{"formula": "BaAuGe₃", "sg": "I4mm", "xc": "HSE06", "density of states N(E) averaged over approximately E_F ± 0.2 eV [states/eV per atom]": 0.196}